Computed values

compound; space group; theory; shortest Sb nearest-neighbour distance [angstrom]; largest Sb–ligand distance in the first coordination shell [angstrom]
Ga3AlSb4; #8; GGA-PBEsol; 2.643; 2.669
Bi5SbSe4Te5; #8; PBE+D3(BJ); 2.971; 3.172